DFT results

## hexagonal InGaO3 (0001)/hexagonal MoS2 (0001) heterostructure
r2SCAN+rVV10 with HSE06 band edges results
valence offset (film less substrate): -3.79 eV
conduction offset (film less substrate): -1.94 eV

## Pbca PdSe2(001) on I-42d CuInS2(101)
r2SCAN+rVV10 with HSE06 band edges results
valence offset (film less substrate): 0.693 eV